Compound & System & Functional & Remark & Result \\
\hline
hydroxylated α-cristobalite SiO$_2$(101) (single silanols, 4.9 OH/nm²) & Cl atom (in Cl2H2O2V; bonded to V) of the adsorbed product of the step O-VOCl2* + H2O → O-VCl2(OH)2* (earlier: VOCl3 binds at O-H and loses Cl as HCl), coverage 0.61 × 10¹⁴ cm⁻² & r²SCAN+rVV10 & the product may have lower forms & Cl-V bond distance 2.13 Å; height above the topmost non-hydrogen atom of the adsorbate-free surface 3.1 Å \\
Si DB with Si_2O backbonding near the SiO$_2$/Si(001) interface & 1.2 Å into the Si from interface 1, total charge 0, reaction: Si-H + HCl → Si-Cl + H2 & r²SCAN+rVV10 & one path at one site in one model; the reactants have a lower arrangement; not checked against measurements & E$_{IS}$ − [E(neutral passivated site) + E(HCl, gas)] 0.25 eV \\
OH-terminated amorphous Ta$_2$O$_5$ (4.7 OH nm⁻²) & surface O atom (bonded to 2 Ta, and to Hf of the adsorbate; 1.9 Å below the adsorbate-free surface's top heavy atom) beside the adsorbed product of the step O-H* + O-Hf(NMe2)3* → (O)2Hf(NMe2)2* + HNMe2 (earlier: Hf(NMe2)4 binds at O-H and loses NMe2 as HNMe2), coverage 0.79 × 10¹⁴ cm⁻² & PBEsol ΔSCF on r²SCAN+rVV10 geometries & its lab check passed, but had no case like this; one small patch, and a learned potential made the glass; the surface is metastable, as it has a lower form; the product may have lower forms & O 1s core ionization energy (relative to the vacuum level of the surface with no adsorbate, calibrated using one experimental peak) 535.30 eV; binding energy offset of the oxygen 1s photoemission peak from the substrate's own peak -0.04 eV \\
amorphous In-Ga oxide (In:Ga = 1:1) & O atom (bonded to 2 In and 1 Ga; 3.04 Å from the defect) at an O vacancy (charge 0; the missing O was bonded to 3 In and 1 Ga; nearest metals In at 1.6 Å, In at 2.0 Å, Ga at 2.4 Å, In at 2.4 Å and In at 3.7 Å) & HSE06 on r²SCAN geometries & such values missed their lab check; a learned potential made the glass & NQCC C_Q for ¹⁷O 5.43 MHz \\